Simulation summary

Compound  Space group  System  Method  Remark  Result
bare Ru(0001)  -  reaction [C5H7O2]* + MoCl5 → Cl* + [C5H7O2]MoCl4* at a full inhibitor layer of acetylacetone (enol) (bound by Hacac → C5H7O2* + ½ H2; 2.5 per nm²), 1.57 nm² cell  rev-vdW-DF2//r2SCAN+rVV10  not checked against measurements  reaction energy (from the separated reactants to the adsorbed products) -2.09 eV
pristine W(110) compared to a-SiO$_2$ with a surface OH density of 4.1 per nm²  -  initial uptake of (cyclopentadienyl)tris(dimethylamido)hafnium after the inhibitor bis(dimethylamino)dimethylsilane (100 Pa; a full layer wherever it stays), precursor pressure of 10 Pa  transition-state theory on r2SCAN+rVV10 (no better than guessing on published processes)  this method missed its lab check on sticking probabilities; first steps on ideal surfaces, not a film's selectivity; one patch of a glass that a learned potential made; the slab has a lower form; this approach missed its lab check on selectivity; uptake on SiO2 is rough; uptake on W(110) is rough  log10 of the uptake rate on W(110) over that on SiO2 (150 °C) -9.2; log10 of the uptake rate on W(110) over that on SiO2 (250 °C) -7.7; log10 of the uptake rate on W(110) over that on SiO2 (350 °C) -6.8
amorphous hydrogenated silicon carbonitride (a-SiCN:H) containing 21 at.% hydrogen (Si$_{46}$N$_{32}$C$_{26}$H$_{28}$ model)  -  one N2 molecule, at the bottleneck of one cell, ring of 8 Si, 4 C and 4 N atoms, centered 1.53 Å from the nearest atom of the unperturbed glass, shortest contact N–H 1.92 Å  r2SCAN+rVV10  not checked against measurements; the glass is a bond-switching model; for the intact gas, which may also react with the glass  barrier to permeation (highest point of the easiest path through the glass, relative to the free gas) 1.64 eV; barrier to diffusion (highest point of the easiest path through the glass, relative to the lowest site) 1.93 eV; zero-point correction to the barrier to permeation 0.06 eV
lanthanum diiodide  I4/mmm  -  PBEsol + Boltzmann transport with electron-phonon scattering  the same calculation in r2SCAN missed its lab check; without dispersion, so weakly bound layers or chains may lie too far apart  phonon-limited resistivity at 295 K (along a) 19.4 μΩ cm; phonon-limited resistivity at 295 K (along c) 268 μΩ cm; phonon-limited resistivity at 295 K (from the conductivity's mean over directions) 28.1 μΩ cm; electron mean free path at 295 K, as ρλ over the phonon-limited resistivity 14.7 nm